Computed values

gas-phase DEA pathway from MoO₂Cl₂(OH₂) to O plus a MoOCl₂(OH₂)⁻ ion consisting of weakly bound subunits by ωB97M-V//ωB97X-D3(BJ) (remark: not checked against measurements) => thermochemical threshold E_th(0 K) 3.53 eV
hexagonal close-packed Pb, monocrystalline with (101̄1) top facet, current flow in the plane of that facet and normal to [1̄21̄0], zero surface specularity by r2SCAN + a Boltzmann size-effect model (remark: not checked against measurements; the phonons aren't converged; the lattice has imaginary phonons at 295 K in one or more functionals) => electrical resistivity at T = 295 K for a square cross-section interconnect line with 5 nm width 41.9 uOhm cm, electrical resistivity at T = 295 K for a square cross-section interconnect line with 10 nm width 33.2 uOhm cm, electrical resistivity at T = 295 K for a square cross-section interconnect line with 20 nm width 29.1 uOhm cm
bare (101̄0) face of GaN, surface Ga atom (bonded to 3 N, and to O of the adsorbate; level with the adsorbate-free surface's top heavy atom) beside reacted acetic acid (split into C2H3O2 (on Ga) and H (on N)), adsorbed at a surface density of 1.01 × 10¹⁴ per cm² by r2SCAN+rVV10 (remark: other products may be lower) => distance from Ga to its nearest bonded N neighbour 1.85 Å, longest Ga–N bond 1.95 Å, d(Ga–O_ads) 1.96 Å
gas-phase reaction SiCl(CH3)3 + Si(OSiH3)3 → Si(CH3)3 + SiCl(OSiH3)3, second reactant: a molecular model of an E′ centre, which is a threefold Si with an unpaired electron; surface modeled: silica by transition-state theory with Eckart tunneling on PBE0-D3(BJ)//ωB97X-D3(BJ) (remark: not checked against measurements) => log₁₀[k_∞(100 °C)/(cm³ molec⁻¹ s⁻¹)] -24.0, log₁₀[k_∞(200 °C)/(cm³ molec⁻¹ s⁻¹)] -22.3, log₁₀[k_∞(300 °C)/(cm³ molec⁻¹ s⁻¹)] -21.2, log₁₀[k_∞(400 °C)/(cm³ molec⁻¹ s⁻¹)] -20.4
clean (1̄11) face of ZrO₂ in the monoclinic phase, surface O atom (bonded to 2 Zr, and to Hf of the adsorbate; 0.1 Å above the adsorbate-free surface's top heavy atom) beside intact adsorbed Hf(NMe2)4, adsorbed at a surface density of 0.75 × 10¹⁴ per cm² by PBEsol ΔSCF on r2SCAN+rVV10 geometries (remark: its lab check passed, but had no case like this) => O 1s XPS binding energy referred to the vacuum level of the surface before adsorption and calibrated to a single measured peak 534.77 eV, O 1s BE shift from the substrate signal -0.57 eV
AlMe2Cl adsorbed on AlN(0001), with OH on three in four of the top Al atoms and H2O on the rest, molecularly adsorbed at 1.00 per nm² by HSE06-D3//r2SCAN+rVV10 (remark: not checked against measurements; the slab has an unscreened polarization field; counts from the monomer, though the vapour can be largely dimers; the surface is metastable, as it has a lower form) => adsorption energy E_ads (negative = exothermic) -1.87 eV
tetragonal Hf₀.₅Zr₀.₅O₂ (P42/nmc), in-plane cell vectors of the polar phase's (111) plane scaled by +1% biaxial strain, own orientation of lowest energy, one special quasi-random Hf₁₆Zr₁₆O₆₄ cell by r2SCAN+rVV10 => theoretical density 8.252 g/cm³, effective polar phonon frequency 159 cm⁻¹
dissociative ionization of gaseous Rh(N₂) to Rh + N₂⁺ + 2 e⁻ by electron impact by B2GP-PLYP-D3(BJ)//ωB97X-D3(BJ) (remark: not checked against measurements; a ground state's spin is unsure; an atom's spin-orbit lowering may be too small) => thermochemical threshold E_th(0 K) 16.55 eV
bare InP(110), reaction PH2C(CH3)3(g) → PHC(CH3)3* + H* (dissociative adsorption; PHC(CH3)3 goes to the In atom and H to the P atom) at two bonded surface atoms (bare In and bare P), 1.47 nm² surface cell by r2SCAN+rVV10 (remark: its k-points omit Γ, so the gap may be too wide) => E_HOMO (slab, vs. vacuum, before reaction) -5.61 eV, slab ε_LUMO referenced to the vacuum level (before reaction) -3.66 eV
dicobalt hexacarbonyl tert-butylacetylene adsorbed on Ru(0001), with a quarter layer of O in hcp hollows (2×2), coverage 0.57 per nm², intact by r2SCAN+rVV10 (remark: partly dissociated, with a bond stretched by over 18%; at best metastable, as a reacted form is lower in r2SCAN+rVV10; a bond of the surface opens) => E_def,surf 3.44 eV, molecular deformation energy on adsorption 7.57 eV, interaction energy between the distorted adsorbate and distorted surface -14.83 eV, E_c^nl contribution to E_ads -1.69 eV
SiH₃-H(aq), bond at the dash intact, prior to any attack by B3LYP-D4/C-PCM => length of the Si–H bond to the leaving group 1.484 Å
fluorinated (010)-oriented beta-phase Ga₂O₃, fluorine areal density 11.6×10¹⁴ cm⁻², reaction Ga* + 3 F* + CH3CN(g) → Ga vacancy + GaF3(CH3CN)(g) at a top Ga atom (originally bonded to 3 F and 2 O), surface unit cell of 1.37 nm² by RPBE//r2SCAN+rVV10 (remark: not checked against measurements; the surface is metastable, as it has a lower form) => overall energy of reaction per atom etched 1.34 eV
one H atom captured in an O vacancy in a-InGaZnO_x (In:Ga:Zn = 2:3:1), averaged across sites by HSE06 (relaxed in HSE06) (remark: a learned potential made the glass; not checked against measurements) => energy change per H on filling the vacancy from H₂ gas (negative if energy is released), charge state 0 when empty and +1 when filled, E_F = E_C -0.19 eV, energy change per H on filling the vacancy from H₂ gas (negative if energy is released), charge state +2 when empty and +1 when filled, E_F = E_C -0.44 eV
BaOs2P2 [I4/mmm], r2SCAN structure by LAK + Boltzmann transport with a constant mean free path (remark: not checked against measurements) => [ρ(B) − ρ(0)]/ρ(0) (orbital, B ⊥ J, mean of three axes, Bλ = 100 T nm) 0.59 %, [ρ(B) − ρ(0)]/ρ(0) (orbital, B ⊥ J, mean of three axes, Bλ = 1000 T nm) 34 %, longitudinal orbital magnetoresistance Δρ/ρ at Bℓ = 100 T nm, averaged over three axes 0.23 %, longitudinal orbital magnetoresistance Δρ/ρ at Bℓ = 1000 T nm, averaged over three axes 5.8 %
dissociation of adsorbed SiCl₃N(CH₃)₂ into adsorbed SiCl₂N(CH₃)₂ and adsorbed Cl on the Ru/Si-terminated (110) surface of CsCl-type RuSi by rev-vdW-DF2 (remark: not checked against measurements) => surface reaction energy ΔE, each adsorbate in its own cell -0.91 eV
protolysis reaction TiCl₄(g) + (CH₃)₃CNH₂(g) → Ti((CH₃)₃CNH)Cl₃(g) + HCl(g) by ωB97M-V//ωB97X-D3(BJ) (remark: this method missed its lab check on transition metals' reaction enthalpies) => ΔH_rxn at 298 K 31.3 kJ/mol, ΔG_r at 1 bar and 100 °C 35.1 kJ/mol, ΔG_r at 1 bar and 200 °C 36.7 kJ/mol, ΔG_r at 1 bar and 300 °C 38.3 kJ/mol, ΔG_r at 1 bar and 400 °C 39.8 kJ/mol
amorphous In-Zn oxide (In:Zn = 1:1), O atom (bonded to 2 In and 2 Zn; to 3 In and 1 Zn without the defect; 2.39 Å from the defect) at an O vacancy (charge 0; the missing O was bonded to 1 In and 3 Zn; nearest metals Zn at 1.5 Å, Zn at 1.7 Å, Zn at 1.7 Å, Zn at 2.7 Å and In at 3.0 Å) by LAK on r2SCAN geometries (remark: such values missed their lab check; a learned potential made the glass; it may ionize in a larger cell; includes a lasting rearrangement of the glass) => C_Q(¹⁷O) -2.21 MHz
a-InGaZnO₄ cooled at a rate of 3 × 10¹² K/s, O atom (bonded to 1 In and 2 Zn; 3.78 Å from the defect) at interstitial H (charge -1; as a hydroxyl; nearest metals Ga at 2.4 Å, In at 2.7 Å, Ga at 2.7 Å, In at 2.9 Å and Ga at 3.2 Å) by LAK on r2SCAN geometries (remark: such values missed their lab check; a learned potential made the glass; it may ionize in a larger cell; metals trap two of the electrons, and in HSE06 such forms are almost never as stable as charge +1) => C_Q(¹⁷O) 4.29 MHz
α-cristobalite SiO₂(101) surface with 4.9 single silanol groups per nm², band of the O-H stretch of weakly hydrogen-bonded OH bonded to Si (one mode per cell) at the reacting site before the step O-HfCl3* + H2S → O-HfCl2(SH)* + HCl (earlier: HfCl4 binds at O-H and loses Cl as HCl), 1.6 nm² supercell by r2SCAN+rVV10 (remark: such values missed their lab check in r2SCAN+rVV10; rough for a hydrogen-bonded group) => anharmonic vibrational frequency in the Morse approximation 3417 cm⁻¹
surface reaction CH₂CN_ads → CH₂_ads + CN_ads at the Ni/Si-terminated (111) surface of NiSi by harmonic transition-state theory on optB88-vdW//rev-vdW-DF2 (remark: the same calculation in rev-vdW-DF2 missed its lab check on barriers) => log₁₀ of the forward rate constant k_f (s⁻¹) at 200 °C -7.6, log₁₀ of the forward rate constant k_f (s⁻¹) at 300 °C -4.0, log₁₀ of the forward rate constant k_f (s⁻¹) at 400 °C -1.4, log10 of the reverse rate coefficient in s⁻¹ per surface site at 300 °C, for unit coverages of the reacting species -2.6
(100)-(2×1) Si₀.₅Ge₀.₅ with one H on each dimer atom, removal of one surface atom as GeH(g), surface unit cell of 1.23 nm² by r2SCAN+rVV10 (remark: not checked against measurements; an upper bound; one random arrangement of the alloy) => removal energy of the most easily removed site found, with surface species providing any ligands 5.93 eV
amorphous oxide with a metal composition of In:Ga:Zn = 1:1:4, O atom (bonded to 1 Ga and 2 Zn; 2.88 Å from the defect) at an O vacancy holding two H (charge 0; as two H on metals; the missing O was bonded to 4 Zn; nearest metals Zn at 1.9 Å, Zn at 2.0 Å, Zn at 2.1 Å, Zn at 2.1 Å and Zn at 3.7 Å) by HSE06 on r2SCAN geometries (remark: such values missed their lab check; a learned potential made the glass; includes a lasting rearrangement of the glass; the sign means little, as η is near 1) => C_Q(¹⁷O) -5.08 MHz
reaction of H₃O⁺(aq) with the SiO₂ model cluster SiF₃-OSi(OH)₂F that hydrolyzes the Si–O bond, 3 extra explicit H2O, [etchant] = 1 M, associative alternative to the lowest pathway found by LC-ωPBE-D3(BJ)/SMD//B3LYP-D4 (remark: this method missed its lab check; probably too high, as the hydronium must stay beside the bond) => effective activation Gibbs energy at 25 °C (maximum rise above the lowest preceding minimum, reactants included) 78.0 kJ/mol
bare (110) face of RuAl, Cl atom (bonded to Si, and to Ru of the surface) of intact adsorbed SiH3Cl, adsorbed at a surface density of 1.00 × 10¹⁴ per cm² by RPBE ΔSCF on r2SCAN+rVV10 geometries (remark: not checked against measurements; at best metastable, as a reacted form is lower) => Cl 2p3/2 binding energy shift relative to Cl bonded to Si in gas-phase SiH₃Cl (work function of the adsorbate-free surface added) -1.41 eV
β-Si₃N₄ [P6₃/m], germanium dopant on a nitrogen site, on N bonded to 3 Si at 1.74 Å on average, magnetization 1 μB per cell at charge 0 and 0 μB per cell at charge -1, not the lowest-energy form at charge 0 by r2SCAN (remark: one charge is never the lowest (negative U); it has rearranged away from the named sites) => total mass-weighted distortion ΔQ (0/-1) 6.59 amu^½ Å, largest single-atom relaxation between charge states 0 and -1 0.72 Å
F_O in amorphous In-Ga oxide (In:Ga = 2:1), on O site, pre-defect bond distances 1.90 Å to Ga and 2.14/2.20/2.43 Å to In by HISS (remark: a learned potential made the glass; not checked against measurements; one site in one model; includes a lasting rearrangement of the glass) => trap depth E_c − E_t (+/-) -1.57 eV
bare TiN(100), (benzene)(1,3-cyclohexadiene)ruthenium adsorbed on a full inhibitor layer of acetic acid (bound by AcOH → C2H3O2* + ½ H2; 5.6 per nm²), less one molecule per cell,, 1.78 nm² cell by transition-state theory on optB88-vdW//r2SCAN+rVV10 (remark: not checked against measurements; its electronic state is in doubt; with estimated vibrations) => activation energy for molecular desorption from the Arrhenius equation at 250 °C 1.12 eV, log10(k_des/s⁻¹) for molecular desorption at 150 °C 4.5, log10(k_des/s⁻¹) for molecular desorption at 250 °C 7.1, log10(k_des/s⁻¹) for molecular desorption at 350 °C 8.8
SnCl₂(NSi₂H₆) + Cl channel of gas-phase SnCl₃(NSi₂H₆) dissociation by B2GP-PLYP-D3(BJ)//ωB97X-D3(BJ) (remark: not checked against measurements) => BDE(0 K) 3.59 eV
gas-phase reaction Bi(NEtMe)3 + NH3 → Bi(NH2)(NEtMe)2 + HNEtMe by r2SCAN-D4//PBE0-D3(BJ) (remark: not checked against measurements) => enthalpy of reaction at 298 K 3.5 kJ/mol
O vacancy holding one H in amorphous In-Zn oxide (In:Zn = 5:1) by r2SCAN (remark: a learned potential made the glass; not checked against measurements) => reaction energy per H for filling the vacancy with H from H₂(g), standard deviation over sites (q = +2 empty, q = +1 filled, E_F at CBM) 0.51 eV, reaction energy per H for filling the vacancy with H from H₂(g), standard deviation over sites (q = 0 empty, q = +1 filled, E_F at CBM) 0.58 eV
zincblende CdS [F4̄3m], chromium in an interstitial position by r2SCAN with HSE06 band edges (remark: a lower state may be missing; less sure for a partly filled d or f shell; a charge may not be stable; an unsure finite-size correction) => trap level E_t − E_v (3+/2+) 0.25 eV, trap depth E_c − E_t (3+/2+) 1.86 eV
vacancy-compensated B-doped ZrO₂ (monoclinic, P21/c) with 12.5% B on cation sites and 3.12% vacancies on O sites, no applied stress, one SQS realization with cell contents Zr₂₈B₄O₆₂ by HSE06 on r2SCAN+rVV10 geometries (remark: not checked against measurements) => theoretical band gap E_g (counting any defect levels) 5.30 eV